DFT results

ordered PbS₀.₂₅Se₀.₅Te₀.₂₅ (No. 25) by rev-vdW-DF2 -> volume 30.2 Å³ per atom
ZrY₂O₅ (No. 62) by MACE-MPA-0 (machine-learned potential) -> volume 14.8 Å³ per atom
cubic PbZrO3 (Pm-3m) by HSE06@PBE -> theoretical band gap 3.50 eV
PdCoFe₂ (No. 123) by PET-OMat-S (machine-learned potential) -> volume 12.7 Å³ per atom